Simulation summary

| compound | symmetry | method | theoretical band-gap energy [eV] |
|---|---|---|---|
| AlGa3K4O8 | #29 | HSE06 | 5.2 |
| Na2CaTi3W3FeCo5As9 | P31m | HSE06 | 1.0 |
| HfZnN2 | #33 | TASK | 3.8 |
| K6O | #139 | r2SCAN | 0.0 |